Simulation summary

extra molybdenum atom in fluorosilicate glass (SiOF) with F content of 7%, q = +3, average of the lowest-energy sites of the cells; r²SCAN (remark: this method missed its lab check; the glass is a bond-switching model); distance from Mo to its nearest atom 2.09 Å
interstitial Mo in amorphous SiOCN containing 11% H, q = 0, average of the lowest-energy sites of the cells; r²SCAN (remark: this method missed its lab check; the glass is a bond-switching model); distance from Mo to its nearest atom 1.87 Å
wolfram in Im-3m, Mo on W's site at the 1/2⟨111⟩ edge dislocation, 1/2⟨111⟩(110) slip system, dislocation line along ⟨112⟩, one defect every 7.7 Å along the dislocation; PBEsol; distance from Mo to its nearest atom (in the bulk) 2.73 Å; Löwdin charge of Mo (in the bulk) 0.15 e
a-SiOₓ with x = 1.5 and one extra Mo atom, q = 0, average of the lowest-energy sites of the cells; r²SCAN (remark: this method missed its lab check; the glass is a bond-switching model); distance from Mo to its nearest atom 2.20 Å
an extra Mo atom in amorphous Nb2O5, charge +1, mean over cells' lowest sites; r²SCAN (remark: this method missed its lab check; a learned potential made the glass); distance from Mo to its nearest atom 2.02 Å
amorphous SiO2 with one OH group to six Si, containing one interstitial Mo atom, q = +2, average of the lowest-energy sites of the cells; r²SCAN (remark: this method missed its lab check; the glass is a bond-switching model); distance from Mo to its nearest atom 1.85 Å
single interstitial Mo atom in a-Zn2SiO4, q = 0, average of the lowest-energy sites of the cells; r²SCAN (remark: this method missed its lab check; a learned potential made the glass; charge or spin leaves the guest in some cells; an electronic state is unsure); distance from Mo to its nearest atom 2.00 Å
an extra Mo atom in amorphous AlN, charge +3, mean over cells' lowest sites; r²SCAN (remark: this method missed its lab check; a learned potential made the glass); distance from Mo to its nearest atom 1.88 Å
added Mo atom in a-SiCN:H (H content 39 at.%), q = +1, average of the lowest-energy sites of the cells; r²SCAN (remark: this method missed its lab check; the glass is a bond-switching model); distance from Mo to its nearest atom 1.73 Å
elemental silicon in Fd-3m, interstitial Mo at the Frank partial of interstitial type, Burgers vector 1/3⟨111⟩, line along ⟨110⟩, fault plane (111), core structure: 5/7 ring, with every atom fourfold, one defect per 15.4 Å of line; r²SCAN; distance from Mo to its nearest atom (in the bulk, charge 0) 2.44 Å; Löwdin charge of Mo (in the bulk, charge 0) 0.10 e; relaxation volume (in the bulk, charge 0) 3.0 Å³
scandium trialuminide in Pm-3m, Mo on Al's site at the superlattice intrinsic stacking fault on (111), one half-crystal displaced by 1/3[-1-12] relative to the other; r²SCAN; distance from Mo to its nearest atom (on the site nearest the fault plane) 2.752 Å; Bader charge of Mo (far from the fault) -1.28 e; distance from Mo to its nearest atom (far from the fault) 2.796 Å; relaxation volume (far from the fault) 2.2 Å³
zirconium in P63/mmc, Mo on Zr's site at the I2 stacking fault on (0001); r²SCAN; distance from Mo to its nearest atom (on the site nearest the fault plane) 3.064 Å; distance from Mo to its nearest atom (far from the fault) 2.958 Å; relaxation volume (far from the fault) -9.4 Å³
one extra Mo atom in phosphosilicate glass whose P:Si atomic ratio is 1:8, q = +3, average of the lowest-energy sites of the cells; r²SCAN (remark: this method missed its lab check; the glass is a bond-switching model); distance from Mo to its nearest atom 1.98 Å
cobalt metal in P63/mmc, Mo on Co's site at the basal ⟨a⟩ edge dislocation, b = 1/3⟨11-20⟩, ξ ∥ ⟨1-100⟩, gliding on (0001), periodic images of the defect 8.7 Å apart along the line; RPBE; distance from Mo to its nearest atom (at the core) 2.52 Å; Löwdin charge of Mo (at the core) -0.11 e; Hirshfeld moment of Mo (at the core) 0.60 μB; distance of its best site from the core's centre 4.3 Å; excess Voronoi volume of its best site in the clean core 6.7 %